gas-phase reaction Si(nPr)Cl3 + H2O → Si(nPr)Cl2(OH) + HCl
functional: ωB97M(2)//PBE0-D3(BJ)
ΔH_298K for the reaction: -15.9 kJ mol⁻¹